Compound, Symmetry, System, Method, Result
antifluorite distrontium silicide, -, -, HSE, calculated band gap 0.8 eV
CaCuIn3, Pnma, -, r²SCAN+rVV10, bulk modulus 60 GPa
Zn2Si2SbAs3, C2, Ag on Zn's site, "the study of a defect (r²SCAN, against HSE06's band edges)", "defect's formation energy in mid-gap, under the growth that favours it 0.77 eV"
Y2NiGa, P21/m, -, r²SCAN, bulk modulus 74 GPa
gadolinium nickel carbide GdNiC₂, "Amm2, #38", -, r²SCAN, volume 12 Å³/atom
Ag₂MgSe₄Si, "I4̄2m, #121", -, DD-RSH-CAM with spin-orbit coupling, calculated excess of the least direct gap over the band gap by DD-RSH-CAM 0.00 eV
cadmium tin telluride CdSn₂Te₃, "P3̄m1, #164", -, r²SCAN+rVV10, formation energy -0.3 eV/atom
scandium iron germanide Sc₃FeGe₃, "C2/m, #12", -, r²SCAN, density 5.40 g/cm³; energy above competing phases 27 meV/atom; cohesive energy 4.79 eV/atom; states at Fermi level 0.44 per eV per atom
iron niobium vanadium selenide FeNb₄V₃Se₂₀, "Pm, #6", -, r²SCAN+rVV10, exfoliation energy 25.0 meV/Å²; exfoliation energy without the dispersion term 6.43 meV/Å²
wurtzite-stannite CdGeLi₂S₄, -, (010) facet, "HSE06, as a correction to r²SCAN+rVV10", ionisation energy by HSE06 6.68 eV; electron affinity by HSE06 3.18 eV
GaMg₂O₆Sb, "R3, #146", -, r²SCAN, density 5.38 g/cm³; energy above competing phases 28 meV/atom; cohesive energy 4.85 eV/atom
CTi₂Tl MAX phase, -, (101̄1) facet, r²SCAN, surface energy 1.9 J/m2